Relaxed structures from a DFT study of these cases:
- the reaction Ti(tfac)2* + Htfac(g) → Ti(tfac)3* + H* (on O) (tfac = trifluoroacetylacetonate) at a top Ti atom (originally bonded to 5 O) on bare rutile TiO2(110)
- a top Ti atom (originally bonded to 5 O) carrying 2 tfac (the surface has 2 H on its O atoms; tfac = trifluoroacetylacetonate) on bare rutile TiO2(110)
- a top Ti atom (originally bonded to 5 O) carrying 3 tfac (the surface has 3 H on its O atoms; tfac = trifluoroacetylacetonate) on bare rutile TiO2(110)

They can include metastable forms and reference structures, such as a clean host or a free molecule. Learned potentials proposed many of the starting structures, and made any amorphous part.

A slab (C15F9H27O84Ti36), relaxed in r2SCAN+rVV10 with the first 54 atoms held:
171
Lattice="10.9719 0 0 3.3121 10.4601 0 0 0 30" pbc="T T F"
H 0.693 0.504 6
H 3.074 2.247 6
H 5.455 3.991 6
H 7.835 5.734 6
H 10.216 7.477 6
H 12.597 9.221 6
H 6.201 1.511 6.433
O 2.484 1.582 6.391
O 4.865 3.325 6.391
H 8.581 3.255 6.433
H 10.962 4.998 6.433
O 7.245 5.068 6.391
H 2.371 6.741 6.433
O 9.626 6.812 6.391
H 4.751 8.485 6.433
O 12.007 8.555 6.391
H 7.132 10.228 6.433
O 3.415 10.299 6.391
O 6.676 0.872 7.001
O 9.057 2.615 7.001
O 11.438 4.358 7.001
O 2.846 6.102 7.001
O 5.227 7.845 7.001
O 7.608 9.588 7.001
Ti 0 0 8.27
Ti 5.486 0 8.27
O 9.032 0.152 8.27
O 4.321 1.591 8.27
Ti 2.381 1.743 8.27
Ti 7.867 1.743 8.27
O 11.413 1.895 8.27
O 6.701 3.335 8.27
Ti 4.761 3.487 8.27
Ti 10.247 3.487 8.27
O 2.821 3.639 8.27
O 9.082 5.078 8.27
Ti 1.656 5.23 8.27
Ti 7.142 5.23 8.27
O 5.202 5.382 8.27
O 11.463 6.821 8.27
Ti 4.037 6.973 8.27
Ti 9.523 6.973 8.27
O 7.583 7.125 8.27
O 2.871 8.565 8.27
Ti 6.417 8.717 8.27
Ti 11.903 8.717 8.27
O 9.963 8.869 8.27
O 5.252 10.308 8.27
O 6.676 0.872 9.538
O 9.057 2.615 9.538
O 11.438 4.358 9.538
O 2.846 6.102 9.538
O 5.227 7.845 9.538
O 7.608 9.588 9.538
O 10.975 0.016 10.302
O 2.392 1.752 10.298
O 4.754 3.494 10.301
O 7.128 5.218 10.286
O 9.533 6.981 10.28
O 11.934 8.74 10.296
Ti 8.305 6.078 11.417
Ti 10.744 7.885 11.42
O 4.74 1.011 11.526
O 7.111 2.764 11.51
Ti 5.866 4.285 11.499
O 9.497 4.528 11.515
O 11.871 6.272 11.513
O 7.186 7.684 11.528
O 3.305 8.013 11.521
O 9.561 9.428 11.538
Ti 7.603 9.597 11.539
O 5.687 9.739 11.511
Ti 13.191 9.665 11.512
O 8.624 0.715 11.579
Ti 1.274 0.911 11.592
Ti 6.664 0.9 11.579
O 10.993 2.471 11.577
Ti 3.494 2.599 11.647
Ti 9.075 2.614 11.613
O 2.412 4.226 11.581
O 4.797 5.952 11.579
Ti 2.824 6.121 11.619
Ti 5.224 7.831 11.581
Ti 11.424 4.376 11.659
O 2.377 1.741 12.808
O 7.18 5.226 12.798
O 9.531 6.973 12.818
O 11.911 8.69 12.824
O 4.803 3.431 12.881
O 3.371 10.415 12.889
O 6.62 0.903 13.514
O 8.991 2.698 13.499
O 11.403 4.442 13.535
O 2.79 6.197 13.505
O 5.25 7.93 13.512
O 7.591 9.595 13.51
H 1.211 2.124 14.196
Ti 7.085 5.197 14.58
Ti 9.535 6.985 14.594
Ti 11.923 8.752 14.605
Ti 5.516 0 14.743
O 11.348 1.951 14.68
Ti 0.041 0.005 14.832
O 9.021 0.155 14.796
Ti 4.601 3.409 14.835
O 2.903 3.817 14.838
O 5.232 5.434 14.787
Ti 6.424 8.648 14.778
Ti 7.962 1.855 14.872
O 6.743 3.4 14.924
Ti 3.946 6.878 14.885
O 7.588 7.132 14.946
O 2.847 8.617 14.916
O 9.969 8.885 14.903
Ti 10.248 3.585 14.977
O 9.043 5.169 14.983
Ti 12.612 5.219 14.984
O 11.404 6.906 14.984
O 4.322 1.517 15.199
O 5.289 10.283 15.223
O 9.092 2.608 16.044
O 7.619 9.614 16.044
O 6.734 0.852 16.1
O 11.439 4.366 16.093
O 2.844 6.154 16.065
O 5.213 7.796 16.114
Ti 3.172 0.582 16.529
O 10.802 0.271 16.772
H 6.25 1.28 16.822
O 4.854 3.645 16.799
H 4.696 8.268 16.819
O 1.994 1.941 17.187
H 7.414 4.751 17.22
H 6.079 5.957 17.153
C 6.502 5.121 17.715
F 11.927 9.702 17.742
C 10.434 0.788 17.848
C 5.551 3.972 17.795
O 4.55 1.262 18.008
H 8.059 7.893 18.005
O 5.9 9.834 17.959
C 1.271 2.437 18.116
H 2.408 4.232 18.123
O 3.532 8.378 18.139
C 9.153 0.203 18.49
C 11.042 1.842 18.519
H 8.422 9.508 18.579
F 8.224 1.169 18.659
H 6.8 5.463 18.704
C 6.355 8.894 18.716
C 1.786 3.654 18.804
C 7.827 8.627 18.786
C 4.895 1.964 19.005
C 5.454 3.226 18.988
C 4.124 7.937 19.127
H 11.947 4.271 19.185
H 10.537 2.251 19.383
C 5.495 8.073 19.434
H 2.405 3.348 19.654
H 8.097 8.197 19.749
F 12.726 10.161 19.706
F 13.004 6.969 19.76
H 5.855 3.637 19.902
F 3.817 5.783 20.099
C 3.315 7.047 20.099
H 5.917 7.441 20.204
C 4.76 1.283 20.379
F 3.587 0.639 20.468
F 5.741 0.383 20.567
F 4.819 2.158 21.393
F 3.389 7.494 21.365

A slab (C15F9H27O84Ti36), relaxed in r2SCAN+rVV10 with the first 54 atoms held:
171
Lattice="10.9719 0 0 3.3121 10.4601 0 0 0 30" pbc="T T F"
H 0.693 0.504 6
H 3.074 2.247 6
H 5.455 3.991 6
H 7.835 5.734 6
H 10.216 7.477 6
H 12.597 9.221 6
H 6.201 1.511 6.433
O 2.484 1.582 6.391
O 4.865 3.325 6.391
H 8.581 3.255 6.433
H 10.962 4.998 6.433
O 7.245 5.068 6.391
H 2.371 6.741 6.433
O 9.626 6.812 6.391
H 4.751 8.485 6.433
O 12.007 8.555 6.391
H 7.132 10.228 6.433
O 3.415 10.299 6.391
O 6.676 0.872 7.001
O 9.057 2.615 7.001
O 11.438 4.358 7.001
O 2.846 6.102 7.001
O 5.227 7.845 7.001
O 7.608 9.588 7.001
Ti 0 0 8.27
Ti 5.486 0 8.27
O 9.032 0.152 8.27
O 4.321 1.591 8.27
Ti 2.381 1.743 8.27
Ti 7.867 1.743 8.27
O 11.413 1.895 8.27
O 6.701 3.335 8.27
Ti 4.761 3.487 8.27
Ti 10.247 3.487 8.27
O 2.821 3.639 8.27
O 9.082 5.078 8.27
Ti 1.656 5.23 8.27
Ti 7.142 5.23 8.27
O 5.202 5.382 8.27
O 11.463 6.821 8.27
Ti 4.037 6.973 8.27
Ti 9.523 6.973 8.27
O 7.583 7.125 8.27
O 2.871 8.565 8.27
Ti 6.417 8.717 8.27
Ti 11.903 8.717 8.27
O 9.963 8.869 8.27
O 5.252 10.308 8.27
O 6.676 0.872 9.538
O 9.057 2.615 9.538
O 11.438 4.358 9.538
O 2.846 6.102 9.538
O 5.227 7.845 9.538
O 7.608 9.588 9.538
O 10.975 0.015 10.302
O 2.391 1.753 10.298
O 4.754 3.494 10.301
O 7.128 5.218 10.285
O 9.533 6.981 10.28
O 11.934 8.74 10.296
Ti 8.297 6.09 11.417
Ti 10.744 7.885 11.42
O 4.74 1.011 11.526
O 7.111 2.763 11.51
Ti 5.865 4.291 11.498
O 9.497 4.528 11.515
O 11.871 6.272 11.513
O 7.185 7.684 11.528
O 3.304 8.012 11.521
O 9.56 9.427 11.538
Ti 7.604 9.608 11.538
O 5.687 9.739 11.51
Ti 13.188 9.669 11.512
O 8.623 0.715 11.58
Ti 1.269 0.921 11.591
Ti 6.673 0.9 11.578
O 10.992 2.471 11.578
Ti 3.494 2.602 11.648
Ti 9.073 2.628 11.615
O 2.412 4.225 11.581
O 4.798 5.953 11.579
Ti 2.83 6.12 11.619
Ti 5.221 7.843 11.583
Ti 11.424 4.383 11.658
O 2.377 1.741 12.807
O 7.181 5.225 12.798
O 9.531 6.972 12.818
O 11.91 8.689 12.824
O 4.803 3.431 12.881
O 3.371 10.414 12.889
O 6.619 0.903 13.514
O 8.99 2.699 13.499
O 11.402 4.443 13.535
O 2.79 6.197 13.504
O 5.249 7.932 13.512
O 7.59 9.596 13.511
H 1.211 2.125 14.201
Ti 7.085 5.197 14.579
Ti 9.535 6.985 14.594
Ti 11.922 8.752 14.605
Ti 5.514 0.001 14.742
O 11.347 1.951 14.681
Ti 0.041 0.004 14.831
O 9.021 0.155 14.796
Ti 4.601 3.409 14.834
O 2.902 3.818 14.837
O 5.231 5.435 14.786
Ti 6.425 8.649 14.779
Ti 7.962 1.855 14.874
O 6.743 3.4 14.922
Ti 3.945 6.88 14.885
O 7.587 7.133 14.945
O 2.846 8.617 14.916
O 9.968 8.885 14.903
Ti 10.248 3.586 14.977
O 9.043 5.169 14.984
Ti 12.612 5.22 14.984
O 11.404 6.907 14.985
O 4.321 1.517 15.198
O 5.289 10.284 15.223
O 9.092 2.608 16.045
O 7.618 9.615 16.044
O 6.732 0.852 16.101
O 11.44 4.366 16.093
O 2.844 6.155 16.065
O 5.212 7.796 16.114
Ti 3.171 0.583 16.529
O 10.801 0.268 16.772
H 6.247 1.28 16.822
O 4.855 3.647 16.796
H 4.697 8.267 16.82
H 6.083 5.958 17.15
O 1.99 1.941 17.186
H 7.415 4.749 17.218
C 6.504 5.121 17.712
F 11.928 9.695 17.743
C 10.432 0.785 17.848
C 5.55 3.975 17.794
O 4.545 1.268 18.008
H 8.069 7.903 18.014
O 5.9 9.833 17.959
C 1.266 2.436 18.114
H 2.414 4.225 18.127
O 3.534 8.373 18.141
C 9.153 0.198 18.49
C 11.039 1.84 18.518
H 8.421 9.521 18.588
F 8.222 1.162 18.66
H 6.803 5.463 18.701
C 6.357 8.896 18.718
C 1.778 3.655 18.802
C 7.829 8.636 18.793
C 4.883 1.973 19.006
C 5.447 3.233 18.988
C 4.127 7.935 19.129
H 11.937 4.279 19.167
H 10.533 2.249 19.382
C 5.498 8.073 19.436
H 2.382 3.351 19.664
F 12.728 10.155 19.706
F 13.008 6.968 19.766
H 8.097 8.208 19.758
H 5.842 3.646 19.904
F 3.821 5.785 20.109
C 3.319 7.049 20.104
H 5.921 7.443 20.207
C 4.733 1.299 20.382
F 3.56 0.654 20.46
F 5.713 0.403 20.588
F 4.776 2.181 21.391
F 3.392 7.501 21.368

A slab (C15F9H27O84Ti36), relaxed in r2SCAN+rVV10 with the first 54 atoms held:
171
Lattice="10.9719 0 0 3.3121 10.4601 0 0 0 30" pbc="T T F"
H 0.693 0.504 6
H 3.074 2.247 6
H 5.455 3.991 6
H 7.835 5.734 6
H 10.216 7.477 6
H 12.597 9.221 6
H 6.201 1.511 6.433
O 2.484 1.582 6.391
O 4.865 3.325 6.391
H 8.581 3.255 6.433
H 10.962 4.998 6.433
O 7.245 5.068 6.391
H 2.371 6.741 6.433
O 9.626 6.812 6.391
H 4.751 8.485 6.433
O 12.007 8.555 6.391
H 7.132 10.228 6.433
O 3.415 10.299 6.391
O 6.676 0.872 7.001
O 9.057 2.615 7.001
O 11.438 4.358 7.001
O 2.846 6.102 7.001
O 5.227 7.845 7.001
O 7.608 9.588 7.001
Ti 0 0 8.27
Ti 5.486 0 8.27
O 9.032 0.152 8.27
O 4.321 1.591 8.27
Ti 2.381 1.743 8.27
Ti 7.867 1.743 8.27
O 11.413 1.895 8.27
O 6.701 3.335 8.27
Ti 4.761 3.487 8.27
Ti 10.247 3.487 8.27
O 2.821 3.639 8.27
O 9.082 5.078 8.27
Ti 1.656 5.23 8.27
Ti 7.142 5.23 8.27
O 5.202 5.382 8.27
O 11.463 6.821 8.27
Ti 4.037 6.973 8.27
Ti 9.523 6.973 8.27
O 7.583 7.125 8.27
O 2.871 8.565 8.27
Ti 6.417 8.717 8.27
Ti 11.903 8.717 8.27
O 9.963 8.869 8.27
O 5.252 10.308 8.27
O 6.676 0.872 9.538
O 9.057 2.615 9.538
O 11.438 4.358 9.538
O 2.846 6.102 9.538
O 5.227 7.845 9.538
O 7.608 9.588 9.538
O 10.976 0.017 10.3
O 2.394 1.753 10.299
O 4.755 3.492 10.302
O 7.13 5.216 10.284
O 9.535 6.98 10.279
O 11.935 8.738 10.294
Ti 8.301 6.077 11.417
Ti 10.741 7.885 11.419
O 4.74 1.01 11.526
O 7.113 2.763 11.515
Ti 5.858 4.292 11.502
O 9.497 4.526 11.524
O 11.872 6.271 11.518
O 7.187 7.683 11.523
O 3.302 8.011 11.518
O 9.566 9.43 11.535
Ti 7.606 9.59 11.522
O 5.691 9.739 11.511
Ti 13.186 9.669 11.508
O 8.62 0.714 11.582
Ti 1.277 0.916 11.586
Ti 6.661 0.908 11.576
O 10.993 2.469 11.579
Ti 9.07 2.616 11.634
O 2.412 4.225 11.581
O 4.797 5.952 11.574
Ti 2.82 6.12 11.617
Ti 5.215 7.836 11.583
Ti 3.498 2.599 11.658
Ti 11.424 4.37 11.656
O 2.375 1.74 12.809
O 7.18 5.228 12.794
O 9.535 6.976 12.817
O 11.91 8.698 12.819
O 4.801 3.436 12.882
O 3.372 10.407 12.887
O 6.608 0.919 13.524
O 8.994 2.676 13.513
O 11.404 4.432 13.537
O 2.797 6.193 13.508
O 5.243 7.924 13.504
O 7.609 9.585 13.499
H 1.212 2.12 14.252
Ti 7.088 5.191 14.577
Ti 9.541 6.989 14.593
Ti 11.926 8.761 14.599
Ti 5.516 0.016 14.738
O 11.331 1.937 14.695
Ti 6.448 8.652 14.739
O 9.035 0.145 14.833
O 2.911 3.829 14.848
O 5.24 5.443 14.794
Ti 3.397 10.443 14.82
Ti 7.965 1.837 14.915
Ti 4.612 3.407 14.853
O 6.747 3.395 14.904
Ti 3.944 6.873 14.889
O 7.592 7.132 14.93
O 2.851 8.603 14.911
O 9.968 8.882 14.915
Ti 10.242 3.585 14.975
O 9.044 5.166 14.982
Ti 12.613 5.217 14.98
O 11.41 6.909 14.98
O 4.306 1.52 15.174
O 5.284 10.264 15.189
O 7.592 9.62 16.029
O 6.715 0.851 16.099
O 9.092 2.608 16.065
O 11.429 4.374 16.09
O 2.834 6.167 16.072
O 5.244 7.782 16.114
Ti 3.192 0.603 16.538
H 4.84 8.395 16.744
O 10.861 0.145 16.812
O 4.878 3.652 16.796
H 6.784 0.349 16.933
O 1.914 1.962 17.039
H 7.527 4.583 17.142
H 6.254 5.863 17.158
H 9.051 6.625 17.423
C 6.655 4.988 17.677
H 10.566 7.547 17.692
C 5.644 3.892 17.771
C 10.504 0.702 17.878
F 12.151 9.475 17.866
O 4.272 1.4 18.017
C 1.258 2.434 18.02
O 5.868 9.874 17.97
H 2.535 4.14 18.065
C 9.591 7.296 18.102
O 9.242 9.652 18.156
C 8.775 8.544 18.363
C 11.076 1.8 18.499
C 9.273 0.075 18.562
F 8.267 0.966 18.64
C 1.782 3.662 18.687
H 7.005 5.287 18.663
F 3.987 8.171 18.696
C 6.248 8.9 18.736
H 11.943 4.361 18.892
C 7.445 8.284 18.92
C 4.787 1.983 19
C 5.544 3.141 18.955
H 9.726 6.733 19.03
H 10.599 2.191 19.388
H 7.395 7.398 19.54
C 5.045 8.363 19.52
H 2.226 3.381 19.648
H 6.045 3.484 19.847
F 12.858 10.131 19.807
F 5.272 7.193 20.139
F 3.292 0.861 20.445
C 4.54 1.347 20.384
F 4.656 9.244 20.452
F 5.39 0.351 20.65
F 4.667 2.256 21.368

A slab (C15F9H27O84Ti36), relaxed in r2SCAN+rVV10 with the first 54 atoms held:
171
Lattice="10.9719 0 0 3.3121 10.4601 0 0 0 30" pbc="T T F"
H 0.693 0.504 6
H 3.074 2.247 6
H 5.455 3.991 6
H 7.835 5.734 6
H 10.216 7.477 6
H 12.597 9.221 6
H 6.201 1.511 6.433
O 2.484 1.582 6.391
O 4.865 3.325 6.391
H 8.581 3.255 6.433
H 10.962 4.998 6.433
O 7.245 5.068 6.391
H 2.371 6.741 6.433
O 9.626 6.812 6.391
H 4.751 8.485 6.433
O 12.007 8.555 6.391
H 7.132 10.228 6.433
O 3.415 10.299 6.391
O 6.676 0.872 7.001
O 9.057 2.615 7.001
O 11.438 4.358 7.001
O 2.846 6.102 7.001
O 5.227 7.845 7.001
O 7.608 9.588 7.001
Ti 0 0 8.27
Ti 5.486 0 8.27
O 9.032 0.152 8.27
O 4.321 1.591 8.27
Ti 2.381 1.743 8.27
Ti 7.867 1.743 8.27
O 11.413 1.895 8.27
O 6.701 3.335 8.27
Ti 4.761 3.487 8.27
Ti 10.247 3.487 8.27
O 2.821 3.639 8.27
O 9.082 5.078 8.27
Ti 1.656 5.23 8.27
Ti 7.142 5.23 8.27
O 5.202 5.382 8.27
O 11.463 6.821 8.27
Ti 4.037 6.973 8.27
Ti 9.523 6.973 8.27
O 7.583 7.125 8.27
O 2.871 8.565 8.27
Ti 6.417 8.717 8.27
Ti 11.903 8.717 8.27
O 9.963 8.869 8.27
O 5.252 10.308 8.27
O 6.676 0.872 9.538
O 9.057 2.615 9.538
O 11.438 4.358 9.538
O 2.846 6.102 9.538
O 5.227 7.845 9.538
O 7.608 9.588 9.538
O 10.973 0.021 10.294
O 2.383 1.763 10.298
O 4.746 3.495 10.293
O 7.136 5.244 10.294
O 9.526 6.986 10.306
O 11.907 8.737 10.306
Ti 13.132 9.663 11.45
O 4.741 1.025 11.505
O 7.114 2.773 11.484
Ti 5.861 4.327 11.462
O 9.5 4.533 11.519
Ti 8.296 6.137 11.481
O 11.869 6.271 11.52
Ti 10.674 7.887 11.505
O 3.289 8.011 11.493
O 9.562 9.44 11.549
Ti 7.572 9.63 11.504
O 5.678 9.747 11.486
O 8.629 0.727 11.579
Ti 1.244 0.948 11.593
Ti 6.661 0.924 11.564
O 10.987 2.476 11.585
Ti 9.054 2.65 11.617
O 2.407 4.231 11.59
O 4.793 5.957 11.577
Ti 2.802 6.126 11.613
O 7.174 7.691 11.552
Ti 5.181 7.857 11.57
Ti 3.485 2.615 11.652
Ti 11.404 4.398 11.663
O 2.375 1.74 12.806
O 7.179 5.17 12.789
O 11.944 8.69 12.818
O 4.796 3.441 12.879
O 9.535 6.983 12.889
O 3.375 10.417 12.89
O 6.637 0.964 13.487
O 8.988 2.726 13.512
O 2.779 6.209 13.514
O 5.161 7.962 13.484
O 7.575 9.648 13.455
O 11.387 4.451 13.552
H 1.224 2.151 14.324
Ti 7.076 5.193 14.563
Ti 11.929 8.769 14.593
Ti 5.53 0.021 14.674
O 7.479 7.122 14.706
Ti 6.431 8.658 14.662
Ti 0.05 0.002 14.776
O 9.053 0.174 14.815
O 11.338 1.958 14.752
Ti 4.588 3.441 14.818
O 2.878 3.824 14.85
O 5.208 5.422 14.799
Ti 9.499 7.039 14.789
O 10.001 8.959 14.779
Ti 7.957 1.877 14.881
Ti 3.928 6.891 14.888
O 2.852 8.62 14.936
O 6.717 3.395 14.958
Ti 10.232 3.61 14.995
O 9.005 5.195 15.031
Ti 12.597 5.234 14.982
O 11.391 6.941 15.014
O 4.319 1.52 15.174
O 5.3 10.283 15.207
O 7.65 9.592 15.941
O 6.739 0.832 16.069
O 9.081 2.626 16.062
O 11.422 4.401 16.107
O 2.825 6.174 16.077
O 5.261 7.781 16.081
Ti 3.24 0.548 16.458
H 4.912 8.398 16.74
O 10.866 0.123 16.847
H 6.235 1.239 16.788
O 4.792 3.579 16.831
O 8.997 7.504 16.779
O 2.066 1.844 17.223
H 5.89 5.914 17.23
H 7.321 4.845 17.343
C 10.466 0.755 17.846
C 5.513 3.874 17.816
C 6.354 5.109 17.8
F 11.919 9.715 17.773
O 6.059 9.651 17.901
O 4.644 1.072 17.957
H 2.282 4.272 18.039
C 8.902 7.644 18.011
C 1.322 2.386 18.11
H 10.945 7.045 18.217
C 9.169 0.224 18.503
C 11.057 1.854 18.468
F 8.265 1.206 18.667
C 6.56 8.769 18.676
C 1.871 3.594 18.788
H 6.573 5.452 18.81
C 10.064 7.163 18.844
C 7.745 8.06 18.772
C 5.134 1.719 18.929
C 5.582 3.025 18.947
F 4.481 7.805 19.163
H 10.518 2.323 19.279
H 9.809 6.185 19.267
H 2.696 3.288 19.439
H 12.089 4.106 19.383
H 10.269 7.839 19.675
F 12.744 10.175 19.719
H 6.091 3.381 19.829
H 7.831 7.64 19.77
C 5.509 8.453 19.766
F 9.436 10.298 19.989
C 5.312 0.885 20.208
F 5.005 9.561 20.315
F 4.122 0.401 20.605
F 5.936 7.663 20.764
F 5.824 1.583 21.231
